Task: estimate the HSE06 hybrid DFT result for copper on the scandium site in wolframite-type ScTaO₄ (1-in-4 replacement).
Answer: calculated widest gap near the Fermi level 3.001 eV, calculated gap between filled and empty levels 2.100 eV, net spin moment of the cell 2 μB and largest spin moment on one atom 1.127 μB